First-principles data

Crystal & System & Theory & Remark & Result \\
\hline
hydroxylated rutile SnO2(110), with 4.7 terminal OH and 4.7 bridging OH per nm² & surface Sn atom (bonded to 6 O; 2.0 Å below the surface's top heavy atom; one of 12 alike) & PBEsol ΔSCF on r2SCAN+rVV10 geometries & its lab check passed, but had no case like this & XPS chemical shift of Sn 3d5/2 from the substrate component 0.09 eV \\
gaseous BMe2(SiCl3) & name: dimethyl(trichlorosilyl)borane & ωB97M-V//ωB97X-D3(BJ) & not checked against measurements & vertical ionisation energy (VIE) 10.05 eV; adiabatic ionization potential 9.16 eV; vertical electron affinity (VEA) 0.33 eV; adiabatic electron affinity E$_{ea}$ 0.99 eV; vertical detachment energy (VDE) of the anion 1.50 eV \\
CH$_{2}$CCH adsorbate on Ru(10$\bar{1}$1) & - & RPBE//rev-vdW-DF2 & the same calculation in rev-vdW-DF2 missed its lab check & ΔE$_{form}$ (ref. CH$_{4}$(g) and H$_{2}$(g)) 3.21 eV \\
hydroxylated m-HfO$_{2}$(001) (7.6 bridging OH/nm²) after adsorption of 7.6 HCl/nm² & removal of one surface atom as HfCl4(g), 1.05 nm² cell & rev-vdW-DF2//r2SCAN+rVV10 & not checked against measurements; an upper bound & energy of removal at the most favourable site found, using surface ligands where any are needed 3.48 eV \\
CH$_{2}$C(CH)OH* → CH$_{2}$C(CH)O* + H* on Ni(111) & - & rev-vdW-DF2 & not checked against measurements & reaction energy at infinite separation of the adsorbed species 0.10 eV \\
the gas-phase dissociation NbMe2 → NbMe + CH3 & - & PBE0-D3(BJ)//ωB97X-D3(BJ) & not checked against measurements & bond dissociation energy at 0 K 2.73 eV \\
a-SiO$_{2}$ slab with 4.1 surface OH per nm² & hexanethiol adsorbed, 1.45 nm² cell & rev-vdW-DF2//r2SCAN+rVV10 & not checked against measurements; one patch of a glass that a learned potential made; the slab has a lower form & molecular E$_{ads}$, negative for exothermic adsorption -0.99 eV \\
Sb replacing Si at the (211) twin in C11b-structured WSi$_{2}$ & one solute atom per 0.85 nm² & DFT-PBEsol & not checked against measurements & free-surface minus interface segregation energy per solute atom (Rice-Wang, negative = embrittling), with the solute at its as-cleaved surface site -1.18 eV \\